Computed values

[DFT-r2SCAN] tetragonal Y2MgPt4Al3 [P-4m2, #115]: optical reflectivity R at 450 nm = 34 %, optical reflectivity R at 550 nm = 57 %, optical reflectivity R at 633 nm = 62 %, optical reflectivity R at 650 nm = 63 %
[DFT-r2SCAN] hexagonal Y3IrAu2In3 [P-62m, #189]: optical reflectivity R at 450 nm = 47 %, optical reflectivity R at 550 nm = 54 %, optical reflectivity R at 633 nm = 48 %, optical reflectivity R at 650 nm = 47 %
[DFT-r2SCAN] Pt3ZnB [C2/m]: optical reflectivity R at 450 nm = 50 %, optical reflectivity R at 550 nm = 55 %, optical reflectivity R at 633 nm = 60 %, optical reflectivity R at 650 nm = 61 %
[DFT-r2SCAN] rhombohedral CaSc3Ni8 [R3m, #160]: optical reflectivity R at 450 nm = 54 %, optical reflectivity R at 550 nm = 63 %, optical reflectivity R at 633 nm = 64 %, optical reflectivity R at 650 nm = 65 %